Calculated properties

DFT-r2SCAN predicts that Hf₃C₂N (P3̄m1, No. 164) has a reflectance (450 nm) of 27 %, a reflectance (550 nm) of 25 %, a reflectance (633 nm) of 29 % and a reflectance (650 nm) of 31 %.